First-principles data

InGa$_4$P$_3$Sb$_2$ in Imm2, #44, uniaxial strain ∥ [001]: -0.8%
functional: DFT-HSE06
lattice constant a: 4.099 Å
lattice constant b: 4.124 Å
lattice constant c: 28.97 Å
density: 4.952 g/cm³
mean distance to the nearest neighbour: 2.469 Å
shortest distance from In to its first shell of neighbours: 2.546 Å

Ag$_2$CeN$_2$ in P$\bar{3}$m1, #164, +1.2% isotropic strain within the (0001) plane
functional: DFT-r2SCAN
lattice constant a: 3.674 Å
lattice constant c: 6.506 Å
density: 8.381 g/cm³
mean distance to the nearest neighbour: 2.425 Å
shortest distance from N to its first shell of neighbours: 2.413 Å
longest distance from N to its first shell of neighbours: 2.442 Å